crystal; space group; system; functional; remark; result
Pt2Pd3; I4/mmm, no. 139; under biaxial strain of +1% in the (110) plane; r2SCAN-L; -; "electronic DOS in a window of about ±0.2 eV centered on the Fermi energy 2.019 states/eV per atom; total energy per atom referenced to zero strain 1.304 meV atom⁻¹; mean biaxial stress (tension positive) 1.342 GPa"
TiTaNb2Mo4; R-3m, no. 166; -; rVV10; -; electronic DOS in a window of about ±0.2 eV centered on the Fermi energy 0.957 states/eV per atom
HfNb2; P-62m; -; DFT-HSE06; -; electronic DOS in a window of about ±0.2 eV centered on the Fermi energy 1.097 states/eV per atom
YPt2Cu; P4/mmm, no. 123; constrained to the YPt2Pd lattice; DFT-PBEsol; -; "electronic DOS in a window of about ±0.2 eV centered on the Fermi energy 0.196 states/eV per atom; average Fermi velocity 6.795 10⁵ m/s; ħω_p (directional average) 4.016 eV; Drude plasma frequency for light polarized in the basal plane 3.884 eV; c-axis Drude plasma frequency 4.268 eV; (ρλ)_avg over directions 23.26 10⁻¹⁶ Ω m²"
GaAl3N3As; Pm; -0.8% uniaxial strain along [100]; MS-PBEl; -; "electronic DOS in a window of about ±0.2 eV centered on the Fermi energy 0.060 states/eV per atom; total energy per atom referenced to zero strain 0.712 meV atom⁻¹; σ (uniaxial, tension positive) -1.992 GPa"
MoPd3; P63/mmc, no. 194; -; vdW-DF-C09; -; electronic DOS in a window of about ±0.2 eV centered on the Fermi energy 0.942 states/eV per atom
W2Ru5Cu; Amm2, no. 38; -; SCAN; -; electronic DOS in a window of about ±0.2 eV centered on the Fermi energy 0.745 states/eV per atom
1T-SiTe2; P-3m1, no. 164; uniaxially strained by +2% along [11-20]; HSE06+D3(BJ); -; "electronic DOS in a window of about ±0.2 eV centered on the Fermi energy 0.315 states/eV per atom; average Fermi velocity 5.320 10⁵ m/s; total energy per atom referenced to zero strain 1.159 meV atom⁻¹; σ (uniaxial, tension positive) 1.044 GPa"
MnPtNi2; P4/mmm; -; DFT-PBEsol; -; "electronic DOS in a window of about ±0.2 eV centered on the Fermi energy 1.049 states/eV per atom; average Fermi velocity 2.777 10⁵ m/s; DOS spin polarization near EF 18.22 %; G_Hill 104.3 GPa; E_Hill 269.6 GPa; C11 305.5 GPa"
TiPtS2Se2; P3m1, no. 156; uniaxially strained by -3% along [1-100]; optB88-vdW; -; "electronic DOS in a window of about ±0.2 eV centered on the Fermi energy 0.171 states/eV per atom; total energy per atom referenced to zero strain 6.714 meV atom⁻¹; σ (uniaxial, tension positive) -3.392 GPa"
CrFe2ZnN; P4/mmm, no. 123; -; SCAN; -; "electronic DOS in a window of about ±0.2 eV centered on the Fermi energy 0.691 states/eV per atom; DOS spin polarization near EF -51.25 %; largest atomic spin magnetic moment 2.334 μB"
Hf2S; P63/mmc, no. 194; -; SCAN; doubtful; electronic DOS in a window of about ±0.2 eV centered on the Fermi energy 0.436 states/eV per atom
InGa2NAs2; Imm2, no. 44; +1.12% shear deformation between [100] and [001]; DFT-r2SCAN; -; "electronic DOS in a window of about ±0.2 eV centered on the Fermi energy 0.045 states/eV per atom; total energy per atom referenced to zero strain 0.441 meV atom⁻¹; τ 0.630 GPa"
Ti3CuRh2; P4/mmm, no. 123; -; DFT-HSE06; -; electronic DOS in a window of about ±0.2 eV centered on the Fermi energy 0.554 states/eV per atom
Mg6AlGe; P4/mmm; -; DFT-PBEsol; -; electronic DOS in a window of about ±0.2 eV centered on the Fermi energy 0.420 states/eV per atom
MgAlIn2; I-4m2, no. 119; biaxially strained by +3% in the (001) plane, cell otherwise fixed; DFT-PBEsol; -; "electronic DOS in a window of about ±0.2 eV centered on the Fermi energy 0.415 states/eV per atom; average Fermi velocity 12.08 10⁵ m/s; mean biaxial stress (tension positive) 2.741 GPa"